Ir [Fm-3m], (111) cleavage through a layer of substitutional Fe on Ir sites, 3.91 Fe per nm² or 1 per 4 primitive cells of the plane, neutral cell, cut between atomic planes 2.22 Å apart
functional: PBEsol on rescaled r2SCAN geometries
remark: the same calculation in r2SCAN missed its lab check
E_seg per Fe atom (bulk → relaxed cleavage surface, negative values weaken cohesion): 0.10 eV
relative change in relaxed work of separation with respect to the pure crystal: 1.2 %